DFT results

an O vacancy with added NH near the interface of amorphous Al2O3 on amorphous InGaZnO4, 1.5 Å into the amorphous InGaZnO4 from interface 1 by HSE06 hybrid DFT (remark: one site in one model; a nearby site is lower; a lower state of another sort isn't counted; a lower structure may be missing; not checked against measurements) -> binding energy (positive if bound) relative to a free NH radical, charge +2 before and after 3.31 eV, NH binding energy Eb (vs. free radical, positive = bound, EF at a-InGaZnO4 midgap) 3.31 eV, binding energy relative to an isolated NH radical (positive if bound) with the Fermi level at the conduction band minimum of amorphous InGaZnO4 4.50 eV